{"formula": "Ba₄SrAu(010)", "sg": "P2₁/m", "case": "8.4 Å film", "xc": "r2SCAN+D3(BJ)-ATM", "work function Φ [eV]": 2.28}
{"formula": "Mg14MnBi", "sg": "P-6m2", "case": "neutral Mg vacancy (next to 12 Mg), 32-atom cell, from the pure elements", "xc": "r2SCAN", "remark": "doubtful", "defect formation enthalpy ΔHf [eV]": 0.86}
{"formula": "cubic BaFeO₃", "sg": "Pm-3m", "case": "cesium at the barium position (Cs_Ba), 1 in 8", "xc": "PBEsol", "substitutional energy [eV]": 5.46}
{"formula": "Ca₃PClIBr", "sg": "Pmmm", "xc": "PBEsol", "remark": "doubtful: the cell and its end members may not have kept one structure", "alloy formation enthalpy from the P4/mmm parent compounds Ca₃PClBr₂ and Ca₃PClI₂ [meV/atom]": 4.178}
{"formula": "Hf₄AlP(100)", "sg": "I422", "case": "9.8 Å film", "xc": "MS1", "remark": "doubtful: it includes the strain energy of another functional's geometry", "γ_surf [J/m2]": 2.37}
{"formula": "Zr₄Nb₄BiSb₃", "sg": "Amm2", "xc": "PET-OMat-S (machine-learned potential)", "enthalpy of formation [eV per atom]": -0.42}
{"formula": "paramontroseite VO2", "sg": "Pnma", "case": "Pt substituting for V, 1 in 8", "xc": "r2SCAN", "substitutional energy [eV]": 6.12}
{"formula": "SrPd2ZnGa", "sg": "I-4m2", "case": "neutral O interstitial, 25-atom cell, from the pure elements", "xc": "r2SCAN", "defect formation enthalpy ΔHf [eV]": -2.59}